Within MACE-MPA-0 (machine-learned potential), GeCSi$_{2}$O$_{8}$ (C2) is found to have a formation energy of -2.12 eV/atom.
HfZrO4 (P-4m2) was studied in revPBE, where its formation energy equals -3.33 eV/atom.
W$_{5}$Ge$_{3}$ (P6$_{3}$/mcm) was studied in GGA-PBEsol, where its formation energy equals 0.24 eV/atom.
Within r²SCAN, GaLu$_{5}$Y$_{2}$N$_{8}$ (P4/mmm) is found to have a formation energy of -1.74 eV/atom.
GaIn$_{2}$PAs$_{2}$ (P3m1) was studied in GGA-PBEsol, where its formation energy equals -0.22 eV/atom.
PbAl$_{3}$La$_{2}$ (Pmm2) was studied in GGA-PBE, where its formation energy equals -0.44 eV/atom.
Within GGA-PBE, Rh$_{11}$Fe$_{4}$Y$_{5}$B$_{4}$ (P4/mmm) is found to have a formation energy of -0.53 eV/atom.
Within PET-OMat-S (machine-learned potential), Al$_{8}$BC$_{5}$ (R$\bar{3}$m) is found to have a formation energy of -0.09 eV/atom.
ordered Au$_{2}$Sb$_{0.5}$As$_{0.5}$ (P4mm) was studied in PBE+D3(BJ) (remark: doubtful: it includes the strain energy of another functional's geometry), where its formation energy equals 0.13 eV/atom.
Bi$_{2}$CuAgLi$_{4}$ (R3m) was studied in GGA-PBE, where its formation energy equals -0.33 eV/atom.
SrPd2AsP (I4mm) was studied in PET-MAD-S 1.6 (machine-learned potential), where its formation energy equals -0.87 eV/atom.
Within GGA-PBE, Ga$_{2}$InP$_{3}$ (R3) is found to have a formation energy of -0.33 eV/atom.
TiSiO4 (P-421m) was studied in SevenNet-0 (machine-learned potential), where its formation energy equals -2.77 eV/atom.
Within r²SCAN, Ru$_{2}$PbSrO$_{6}$ (Imm2) (remark: doubtful: it includes the strain energy of another functional's geometry) is found to have a formation energy of -1.64 eV/atom.
Sb$_{2}$RuAlO$_{6}$ (C2/m) was studied in r²SCAN (remark: doubtful: it includes the strain energy of another functional's geometry), where its formation energy equals -1.48 eV/atom.
Within GGA-PBE, SnGaIr$_{2}$ (P$\bar{6}$m2) is found to have a formation energy of -0.18 eV/atom.
In$_{4}$SbBi$_{3}$ (Pmma) (Pmma configuration, 50% heteroatomic pairs) was studied in r²SCAN (remark: doubtful: it relaxed to a cell whose proportions differ from the given one's by over 8%), where its formation energy equals -0.02 eV/atom.
Within GGA-PBE, ordered InP$_{0.8}$Sb$_{0.2}$ (Imm2) is found to have a formation energy of -0.19 eV/atom.
Within r2SCAN+D3(BJ), TiSnS4 (P-6m2) is found to have a formation energy of -0.82 eV/atom.
Within rev-vdW-DF2, MnNbBr6 (P-31m) is found to have a formation energy of -1.07 eV/atom.
Al$_{3}$Zr$_{2}$C$_{4}$ (P6$_{3}$/mmc) was studied in GGA-PBEsol, where its formation energy equals -0.52 eV/atom.
Within vdW-DF-cx, ordered W$_{0.5}$Mo$_{0.5}$Se$_{1.5}$Te$_{0.5}$ (P3m1) is found to have a formation energy of -0.48 eV/atom.
NaSH (P4/nmm) was studied in TPSS (remark: doubtful: it includes the strain energy of another functional's geometry), where its formation energy equals -0.68 eV/atom. Measurements on NaSH (II, R-3m) find a formation enthalpy of -56.5 kcal/mol, or -0.817 eV/atom.
ordered Cu$_{4}$Zn$_{0.5}$Cd$_{0.5}$O$_{5}$ (R$\bar{3}$m) was studied in MACE-MPA-0 (machine-learned potential), where its formation energy equals -0.65 eV/atom.